Calculated properties

| formula | space group | system | theory | remark | formation energy [eV/atom] | lab value |
|---|---|---|---|---|---|---|
| Ba2Cu2Cd2Te5 | P1, #1 | P1-ordered, unlike-pair fraction 59% | DFT-LDA | doubtful: it includes the strain energy of another functional's geometry | -0.70 | - |
| Bi4SeS2 | R-3m | - | mBEEF | doubtful: it includes the strain energy of another functional's geometry | -0.17 | - |
| Sc3CrN4 | P2/c, #13 | - | optPBE-vdW | doubtful: it includes the strain energy of another functional's geometry | -1.72 | - |
| V2RhPt | Cmmm, #65 | - | r2SCAN meta-GGA | - | -0.52 | - |
| Mg3Al2P4 | C2/c, #15 | - | r2SCAN+rVV10 | doubtful: it includes the strain energy of another functional's geometry | -0.70 | - |
| YLuAu4O8 | I-4, #82 | - | optPBE-vdW | doubtful: it includes the strain energy of another functional's geometry | -1.49 | - |
| LiCN | Pmmn, #59 | - | DFT-LDA | - | -0.22 | LiCN (Pnma): formation enthalpy -121 kJ/mol |
| Ga5Al3As8 | R3m, #160 | - | DFT (PBEsol) | - | -0.36 | - |
| CaTiPb2O6 | F-43m, #216 | - | HSE06 hybrid DFT | - | -1.96 | - |
| Sr8InN4 | R-3m | - | r2SCAN meta-GGA | - | -0.62 | - |
| GaGeP | P3m1, #156 | - | OFR2 | doubtful: it includes the strain energy of another functional's geometry | -0.28 | - |
| TlCdSbBr6 | P312, #149 | - | HSE06 hybrid DFT | - | -0.89 | - |
| TaRh | P4/mmm, #123 | - | optB88-vdW | doubtful: it includes the strain energy of another functional's geometry | -0.46 | - |
| Tl2TiFCl4 | P4/mmm, #123 | - | DFT-LDA | doubtful: it includes the strain energy of another functional's geometry | -1.85 | - |
| FeAlSi | C2/m, #12 | - | MACE-MPA-0 (machine-learned potential) | - | -0.31 | - |
| PdAgZnAl | F-43m, #216 | - | HSE06 hybrid DFT | - | -0.48 | - |